Relaxed structures from a DFT study of Ge on Ga's site at the As core of the 90° Shockley partial in GaAs (F-43m)

They can include metastable forms and reference structures, such as a clean host or a free molecule. Learned potentials proposed many of the starting structures, and made any amorphous part.

The defect in the dipole's cell (As288Ga287Ge, charge -1), relaxed in r2SCAN:
576
Lattice="19.6274 -19.6999 0.0151 21.968 19.6999 -0.0305 0 0 16.0337" pbc="T T T"
As 20.443 -16.826 0.037
Ga 22.728 -15.998 0.027
As 15.682 -13.532 0.024
As 22.627 -13.539 0.015
Ga 18.001 -12.712 0.021
Ga 24.906 -12.682 0.004
As 10.98 -10.254 0.027
As 17.969 -10.249 0.013
Ga 20.287 -9.433 0.007
As 20.325 -6.974 0.002
As 27.197 -6.992 -0.003
Ga 29.486 -6.174 0.014
Ga 8.596 -6.118 0.023
Ga 15.698 -6.138 0.003
As 36.233 -3.781 -0.007
As 8.504 -3.661 0.025
Ga 3.819 -2.872 0.034
Ga 18.18 -2.864 -0.003
As 18.524 -0.42 -0.003
As 38.252 -0.432 -0.004
As 35.455 2.822 0.02
As 21.139 2.876 -0.011
Ga 30.604 3.6 0.041
Ga 37.764 3.707 0.011
Ga 16.642 3.757 -0.007
As 30.606 6.093 0.012
As 16.711 6.192 -0.004
As 23.583 6.163 -0.009
Ga 19.005 7 -0.007
Ga 25.917 6.971 -0.006
Ga 32.942 6.953 0.002
As 19.022 9.446 0
As 25.949 9.433 -0.003
Ga 14.434 10.213 0.006
Ga 21.323 10.265 -0.004
Ga 28.276 10.256 0.006
As 14.396 12.648 0.037
As 21.283 12.716 0.002
As 28.247 12.721 -0.002
Ga 16.687 13.482 -0.014
Ga 23.588 13.539 -0.001
As 23.483 15.992 0.002
Ga 18.86 16.804 -0.002
As 3.488 -0.419 0.112
Ga 1.161 0.418 0.077
Ga 7.913 0.394 0.066
Ga 31.89 -3.002 0.161
Ga 13.886 0.621 0.269
As 32.448 -0.617 0.625
Ga 11.645 0.609 1.305
As 34.695 -0.602 1.785
Ga 12.178 -6.051 1.948
As 12.239 -3.568 1.856
As 28.754 -0.465 1.89
Ga 24.312 0.428 1.925
As 10.972 2.931 1.896
Ga 8.702 7.006 1.944
As 16.985 -16.82 2.039
Ga 19.287 -15.99 2.037
As 19.169 -13.535 2.024
As 26.046 -13.509 1.991
Ga 14.47 -12.749 2.027
Ga 21.473 -12.718 2.017
As 14.465 -10.264 2.016
As 21.436 -10.261 2.009
As 28.304 -10.262 1.984
Ga 30.61 -9.507 1.99
Ga 9.819 -9.391 2.034
Ga 16.798 -9.434 2.019
Ga 23.735 -9.433 2.006
As 30.605 -7.082 1.984
As 16.838 -6.965 2.019
As 23.763 -6.981 1.999
As 9.829 -6.899 2.022
Ga 19.173 -6.151 2.008
Ga 26.063 -6.165 1.996
As 5.031 -3.676 2.043
As 19.296 -3.69 2.011
As 26.158 -3.713 1.978
Ga 35.108 -3.015 2.01
Ga 21.63 -2.854 1.992
Ga 28.462 -2.917 1.987
Ga 14.679 -2.806 1.98
As 21.957 -0.407 1.979
Ga 17.495 0.417 2.028
Ga 39.278 0.425 2.02
As 4.243 2.868 2.016
As 17.715 2.875 1.999
As 24.636 2.872 1.975
Ga 34.157 3.562 2.012
Ga 6.494 3.749 1.968
Ga 20.019 3.705 1.999
Ga 27.017 3.657 1.979
Ga 13.212 3.825 1.964
As 27.092 6.131 1.99
As 34.101 6.069 2.002
As 13.269 6.246 1.991
As 20.126 6.162 2
Ga 29.442 6.939 2.023
Ga 15.575 6.991 2
Ga 22.438 6.988 1.999
As 15.579 9.426 2.011
As 22.472 9.445 2.004
As 29.465 9.428 2.008
Ga 17.869 10.254 2.005
Ga 24.79 10.267 2.003
As 17.82 12.7 2.01
As 24.762 12.727 2.007
Ga 20.111 13.529 2.004
Ga 27.082 13.563 2.009
As 20.003 15.979 2.007
Ga 22.285 16.814 2.002
As 21.97 19.272 2.016
Ga 32.892 -6.297 2.087
Ga 7.35 -2.797 2.075
As 15.207 -0.396 2.059
Ga 4.67 0.42 2.095
As 31.704 2.764 2.097
As 32.859 -3.878 2.181
As 7.049 -0.341 2.218
Ga 31.024 0.375 2.325
As 11.756 -0.361 3.635
Ga 11.191 -2.751 3.917
Ga 27.654 0.387 3.89
Ga 9.86 3.797 3.926
As 9.847 6.229 3.938
As 20.439 -16.829 4.04
Ga 22.729 -16.002 4.035
As 15.673 -13.548 4.029
As 22.615 -13.549 4.021
Ga 17.993 -12.724 4.025
Ga 24.904 -12.728 4.01
As 10.982 -10.265 4.031
As 17.966 -10.262 4.018
As 24.859 -10.281 4.005
Ga 27.151 -9.481 3.991
Ga 13.304 -9.39 4.012
Ga 20.282 -9.444 4.012
As 20.319 -6.985 4.007
As 27.15 -7.049 3.992
As 13.324 -6.9 3.988
Ga 29.456 -6.327 3.991
Ga 22.628 -6.152 3.999
Ga 15.679 -6.109 4.023
Ga 8.676 -6.007 4.035
As 29.453 -3.918 3.966
As 22.746 -3.698 3.99
As 15.774 -3.641 4.03
As 8.703 -3.499 4.04
Ga 3.785 -2.881 4.034
Ga 25.057 -2.87 3.977
Ga 18.154 -2.846 4.014
As 3.445 -0.426 4.037
As 25.341 -0.421 3.959
As 38.073 -0.43 3.959
Ga 1.121 0.413 4.031
Ga 14.052 0.401 4.046
Ga 20.861 0.424 4.017
Ga 35.681 0.4 3.979
As 28.151 2.818 4.006
As 14.284 2.878 3.954
As 21.154 2.874 3.997
As 35.411 2.851 4.011
As 7.578 2.994 3.996
Ga 16.579 3.691 3.997
Ga 23.49 3.701 3.988
Ga 37.747 3.69 4.001
As 16.679 6.147 4.005
As 23.599 6.162 3.995
Ga 32.943 6.939 4.014
Ga 12.136 7.019 3.995
Ga 18.978 6.974 4.003
Ga 25.934 6.978 3.995
As 12.127 9.444 3.997
As 19.003 9.427 4.009
As 25.973 9.45 4.001
Ga 14.438 10.201 4.023
Ga 21.306 10.256 4.007
Ga 28.306 10.293 4.009
As 21.262 12.71 4.011
As 28.31 12.778 4.005
Ga 16.676 13.508 4.022
Ga 23.568 13.531 4.006
As 23.455 15.984 4.007
Ga 18.836 16.819 4.003
As 36.21 -3.745 4.054
As 18.514 -0.403 4.072
Ga 30.573 3.613 4.095
As 30.595 6.099 4.052
As 14.414 12.623 4.056
Ga 31.673 -3.042 4.169
Ga 8.082 0.606 4.301
As 31.143 -0.642 4.586
Ga 10.317 0.6 5.334
As 28.87 -0.635 5.739
Ga 28.403 -3.029 5.945
As 10.946 2.925 5.908
As 16.952 -16.829 6.043
Ga 19.263 -16.006 6.04
As 19.155 -13.547 6.033
As 26.041 -13.511 6.026
Ga 14.504 -12.71 6.034
Ga 21.461 -12.731 6.026
As 21.422 -10.273 6.019
As 28.302 -10.269 5.991
As 14.483 -10.238 6.014
Ga 30.601 -9.486 6.014
Ga 9.821 -9.401 6.037
Ga 16.812 -9.426 6.022
Ga 23.721 -9.449 6.005
As 30.593 -7.063 6.022
As 16.852 -6.965 6.013
As 23.742 -6.999 6.004
As 9.83 -6.907 6.035
Ga 19.184 -6.151 6.013
Ga 26.041 -6.201 5.988
Ga 12.175 -6.054 6.012
As 26.105 -3.757 5.986
As 5.004 -3.705 6.025
As 19.31 -3.696 6.005
As 12.228 -3.566 6.009
Ga 21.643 -2.862 6
Ga 35.039 -2.893 6.043
Ga 7.308 -2.816 6.022
As 21.979 -0.416 6.009
As 34.718 -0.443 6.022
Ga 24.3 0.433 5.986
Ga 39.215 0.409 5.997
As 4.235 2.871 6.026
As 17.694 2.869 6.006
As 24.623 2.878 5.998
Ga 6.497 3.748 6.024
Ga 13.233 3.722 5.97
Ga 20.013 3.692 5.998
Ga 26.988 3.684 5.991
As 27.083 6.148 6.007
As 34.153 6.145 6.02
As 13.256 6.174 5.988
As 20.122 6.152 6.003
Ga 8.704 6.993 5.958
Ga 15.555 6.97 6.011
Ga 22.437 6.976 5.999
Ga 29.43 6.962 6.041
As 15.57 9.411 6.029
As 22.469 9.434 6.005
As 29.46 9.442 6.021
Ga 17.86 10.249 6.014
Ga 24.787 10.252 6.004
As 17.815 12.696 6.026
As 24.752 12.711 6.004
Ga 20.102 13.541 6.013
Ga 27.068 13.541 6.002
As 19.994 15.995 6.013
Ga 22.279 16.826 6.009
As 21.959 19.283 6
Ga 32.888 -6.276 6.061
As 32.838 -3.861 6.116
Ga 14.636 -2.778 6.057
As 6.758 -0.405 6.101
Ga 4.478 0.407 6.068
Ga 17.319 0.424 6.068
As 31.889 2.84 6.097
Ga 34.23 3.676 6.052
As 14.926 -0.327 6.196
Ga 32.39 0.431 6.343
As 10.203 -0.389 7.64
Ga 10.815 -2.778 7.917
As 25.493 -0.423 7.929
Ga 27.899 0.39 7.871
Ga 9.874 3.769 7.926
As 20.429 -16.832 8.044
Ga 22.717 -16.006 8.038
As 15.676 -13.541 8.043
As 22.616 -13.549 8.03
Ga 17.993 -12.717 8.04
Ga 24.895 -12.696 8.016
As 10.983 -10.261 8.046
As 17.966 -10.254 8.031
As 24.859 -10.255 8.012
Ga 27.157 -9.467 7.99
Ga 13.313 -9.42 8.023
Ga 20.283 -9.437 8.025
As 20.323 -6.977 8.024
As 27.159 -7.03 7.995
As 13.354 -6.945 7.996
Ga 22.639 -6.15 8.014
Ga 29.44 -6.23 8
Ga 8.597 -6.12 8.04
Ga 15.7 -6.139 8.02
As 29.485 -3.814 7.982
As 8.505 -3.663 8.041
As 15.827 -3.682 8.012
As 22.753 -3.692 8.009
As 36.186 -3.731 8.042
Ga 3.812 -2.87 8.041
Ga 18.185 -2.865 8.014
Ga 25.07 -2.858 7.989
As 18.529 -0.421 8.012
As 38.161 -0.427 8.027
Ga 20.85 0.424 7.994
As 28.192 2.837 7.97
As 35.431 2.81 8.04
As 7.632 2.876 8.004
As 21.141 2.873 8.006
As 14.361 3.005 8.004
Ga 23.477 3.704 8.002
Ga 37.735 3.693 8.03
Ga 16.642 3.757 8.011
As 30.606 6.095 8.039
As 9.842 6.204 7.957
As 16.711 6.192 8.014
As 23.585 6.16 8.008
Ga 32.947 6.943 8.032
Ga 12.136 6.99 7.99
Ga 19.004 7.001 8.008
Ga 25.919 6.968 8.013
As 12.129 9.428 7.997
As 19.021 9.448 8.014
As 25.95 9.431 8.014
Ga 14.429 10.224 8.032
Ga 21.321 10.27 8.009
Ga 28.277 10.254 8.027
As 21.278 12.722 8.01
As 28.248 12.72 8.015
Ga 16.659 13.528 8.024
Ga 23.582 13.542 8.009
As 23.476 15.996 8.007
Ga 18.824 16.82 8.017
Ga 31.749 -2.99 8.109
As 3.46 -0.419 8.106
Ga 35.801 0.334 8.102
Ga 1.119 0.409 8.055
Ga 7.914 0.393 8.08
Ga 30.601 3.603 8.077
As 14.382 12.66 8.067
Ga 13.885 0.622 8.284
As 32.228 -0.681 8.436
Ga 11.644 0.609 9.322
As 12.239 -3.57 9.872
Ga 24.322 0.423 9.942
As 10.972 2.932 9.913
Ga 19.277 -15.994 10.049
As 19.17 -13.537 10.04
As 26.044 -13.51 10.006
Ga 14.469 -12.753 10.049
Ga 21.472 -12.721 10.032
As 14.466 -10.266 10.035
As 21.436 -10.263 10.027
As 28.302 -10.266 9.99
Ga 30.609 -9.522 10.023
Ga 16.798 -9.434 10.037
Ga 23.735 -9.439 10.019
As 30.612 -7.072 10.005
As 16.838 -6.964 10.038
As 23.766 -6.986 10.025
As 9.829 -6.901 10.039
Ga 26.061 -6.159 9.982
Ga 12.177 -6.052 9.965
Ga 19.173 -6.15 10.028
As 19.299 -3.69 10.03
As 26.142 -3.715 10.005
Ga 21.634 -2.853 10.011
Ga 28.441 -2.933 9.97
Ga 14.68 -2.808 9.995
As 28.754 -0.485 9.96
As 21.962 -0.407 9.997
Ga 17.495 0.415 10.041
Ga 39.294 0.416 10.018
As 4.239 2.868 10.027
As 17.716 2.873 10.014
As 24.639 2.869 9.995
Ga 6.492 3.747 9.983
Ga 20.019 3.704 10.012
Ga 27.02 3.654 10.001
Ga 13.213 3.822 9.982
As 27.094 6.129 10.01
As 34.107 6.053 10.03
As 13.273 6.242 10.01
As 20.128 6.16 10.012
Ga 29.445 6.932 10.05
Ga 8.703 6.998 9.959
Ga 15.577 6.993 10.018
Ga 22.439 6.988 10.012
As 15.582 9.429 10.027
As 22.473 9.446 10.015
As 29.465 9.424 10.031
Ga 17.871 10.26 10.017
Ga 24.789 10.269 10.017
As 17.825 12.706 10.016
As 24.761 12.73 10.017
Ga 20.115 13.535 10.014
Ga 27.08 13.566 10.023
As 20.004 15.982 10.009
Ga 22.284 16.815 10.008
As 21.984 19.272 10.016
As 16.978 -16.826 10.053
Ga 9.819 -9.395 10.052
Ga 32.909 -6.212 10.11
As 32.86 -3.798 10.135
As 5.027 -3.673 10.053
Ga 7.347 -2.795 10.088
Ga 35.104 -2.826 10.057
As 15.207 -0.397 10.073
As 34.643 -0.444 10.093
Ga 4.657 0.419 10.094
As 31.728 2.731 10.108
Ga 34.183 3.537 10.058
As 7.04 -0.341 10.226
Ga 31.072 0.324 10.28
As 11.755 -0.362 11.65
Ga 11.189 -2.752 11.932
Ga 27.642 0.385 11.922
Ga 35.957 0.385 11.926
Ga 9.859 3.796 11.943
Ga 22.731 -15.998 12.049
As 15.691 -13.536 12.047
As 22.623 -13.542 12.037
Ga 18.005 -12.714 12.043
Ga 24.913 -12.722 12.026
As 10.982 -10.267 12.05
As 17.974 -10.254 12.036
As 24.87 -10.266 12.022
Ga 27.176 -9.502 12.007
Ga 13.303 -9.391 12.029
Ga 20.289 -9.438 12.031
As 20.325 -6.98 12.027
As 27.156 -7.042 12.011
As 13.322 -6.9 12.005
Ge 29.468 -6.299 12.008
Ga 15.676 -6.108 12.04
Ga 22.633 -6.147 12.021
Ga 8.673 -6.005 12.049
As 29.476 -3.888 11.994
As 22.747 -3.695 12.015
As 36.241 -3.738 12.029
As 15.772 -3.641 12.047
Ga 3.786 -2.881 12.046
Ga 25.057 -2.867 12.007
Ga 18.152 -2.845 12.03
As 3.457 -0.424 12.048
As 25.334 -0.422 11.989
Ga 1.14 0.418 12.035
Ga 20.856 0.426 12.03
As 28.156 2.811 12.025
As 14.286 2.873 11.97
As 21.152 2.876 12.012
As 7.576 2.996 12.012
Ga 16.58 3.688 12.012
Ga 23.488 3.703 12.002
Ga 37.76 3.705 12.025
As 16.683 6.143 12.019
As 9.849 6.23 11.956
As 23.597 6.165 12.01
Ga 32.947 6.935 12.029
Ga 12.141 7.01 12.013
Ga 18.982 6.971 12.015
Ga 25.932 6.983 12.009
As 12.141 9.441 12.015
As 19.01 9.423 12.016
As 25.971 9.454 12.016
Ga 14.448 10.217 12.036
Ga 21.31 10.256 12.019
Ga 28.304 10.296 12.025
As 21.27 12.709 12.019
As 28.307 12.781 12.02
Ga 16.702 13.524 12.029
Ga 23.573 13.532 12.019
As 23.458 15.985 12.016
Ga 18.876 16.82 12.026
As 20.441 -16.825 12.053
As 8.7 -3.497 12.055
As 18.511 -0.402 12.087
As 38.28 -0.426 12.057
Ga 14.052 0.397 12.061
As 35.461 2.832 12.054
Ga 30.595 3.572 12.103
As 30.605 6.073 12.074
As 14.431 12.647 12.058
Ga 31.737 -3.031 12.162
Ga 8.074 0.605 12.312
As 31.235 -0.641 12.632
Ga 10.312 0.598 13.348
As 28.91 -0.611 13.753
As 10.944 2.923 13.924
As 26.044 -13.506 14.044
Ga 14.51 -12.706 14.046
Ga 21.474 -12.721 14.045
As 21.435 -10.263 14.037
As 28.306 -10.266 14.019
As 14.485 -10.235 14.031
Ga 30.605 -9.5 14.02
Ga 16.814 -9.424 14.038
Ga 23.734 -9.44 14.028
As 16.851 -6.963 14.029
As 23.764 -6.99 14.018
As 30.611 -7.046 14.038
Ga 26.062 -6.174 14.043
Ga 12.173 -6.054 14.028
Ga 19.181 -6.149 14.029
As 5.002 -3.703 14.043
As 19.305 -3.694 14.022
As 26.132 -3.738 14.014
As 12.226 -3.565 14.025
Ga 28.43 -2.994 14
Ga 21.637 -2.859 14.02
Ga 35.117 -2.909 14.028
Ga 7.307 -2.815 14.039
As 34.893 -0.45 13.951
As 21.964 -0.413 14.026
Ga 24.277 0.441 14.002
Ga 39.37 0.43 14.041
As 4.234 2.874 14.043
As 17.694 2.869 14.022
As 24.62 2.883 14.013
Ga 13.233 3.714 13.985
Ga 20.012 3.693 14.014
Ga 26.985 3.692 13.999
Ga 6.497 3.75 14.042
As 34.158 6.148 14.038
As 13.261 6.165 14.002
As 20.122 6.153 14.019
As 27.081 6.155 14.02
Ga 8.709 6.99 13.978
Ga 15.558 6.967 14.023
Ga 22.436 6.978 14.015
Ga 29.431 6.958 14.047
As 15.577 9.41 14.037
As 22.469 9.435 14.021
As 29.459 9.441 14.034
Ga 17.872 10.237 14.023
Ga 24.786 10.254 14.021
As 17.839 12.68 14.023
As 24.751 12.713 14.022
Ga 20.125 13.53 14.031
Ga 27.067 13.544 14.019
As 20.023 15.98 14.031
Ga 22.304 16.822 14.032
As 22.064 19.286 14.048
As 16.981 -16.822 14.067
Ga 19.282 -15.994 14.062
As 19.17 -13.536 14.051
Ga 9.819 -9.397 14.05
As 9.827 -6.904 14.051
Ga 32.931 -6.246 14.066
As 32.89 -3.827 14.133
Ga 14.634 -2.779 14.073
As 6.757 -0.404 14.119
Ga 4.477 0.409 14.088
Ga 17.317 0.424 14.084
As 31.93 2.799 14.124
Ga 34.263 3.681 14.051
As 14.925 -0.328 14.213
Ga 32.63 0.412 14.348
As 10.202 -0.389 15.657
Ga 10.814 -2.777 15.934
As 25.469 -0.416 15.94
Ga 27.863 0.405 15.858
Ga 9.873 3.767 15.944
As 24.876 -10.237 16.033
Ga 13.313 -9.418 16.038
Ga 27.177 -9.44 16.023
As 13.352 -6.943 16.012
Ga 22.64 -6.148 16.029
As 15.824 -3.681 16.029
As 22.754 -3.69 16.024
As 29.571 -3.732 16.025
Ga 25.069 -2.853 16.014
Ga 20.842 0.428 16.013
Ga 35.943 0.378 15.956
As 28.188 2.845 15.976
As 7.631 2.877 16.022
As 14.361 3.003 16.022
Ga 23.473 3.708 16.016
As 9.842 6.203 15.978
Ga 12.137 6.987 15.998
As 12.132 9.424 16.005
